Task: estimate the HISS result for a Fe-for-Si substitution in 4H-carborundum (Si_h site, net magnetic moment 4 μB when the charge is 0 and 5 μB when it is -1) (remark: such values missed their lab check).
Answer: structural relaxation energy of the q = 0 state from the atomic positions of the q = -1 state 0.31 eV, Huang–Rhys S of the final charge state 0 after a vertical transition at the geometry of charge state -1 4.1, effective phonon energy ħΩ in charge state 0, along the 0/-1 configuration coordinate 66 meV, structural relaxation energy of the q = -1 state from the atomic positions of the q = 0 state 0.33 eV, Huang–Rhys S of the final charge state -1 after a vertical transition at the geometry of charge state 0 4.2 and effective phonon energy ħΩ in charge state -1, along the 0/-1 configuration coordinate 70 meV

Task: estimate the DD-r2SCAN result for Zr on Si's site next to a vacancy of O in α-quartz SiO2 in P3221 (net spin 1 μB at charge +1 and 0 μB at charge 0) (remark: one charge is never the lowest (negative U); such values missed their lab check).
Answer: structural relaxation energy of the q = +1 state from the atomic positions of the q = 0 state 1.53 eV, Huang–Rhys S of the final charge state +1 after a vertical transition at the geometry of charge state 0 35, effective phonon energy ħΩ in charge state +1, along the +1/0 configuration coordinate 37 meV, structural relaxation energy of the q = 0 state from the atomic positions of the q = +1 state 1.66 eV, Huang–Rhys S of the final charge state 0 after a vertical transition at the geometry of charge state +1 32 and effective phonon energy ħΩ in charge state 0, along the +1/0 configuration coordinate 46 meV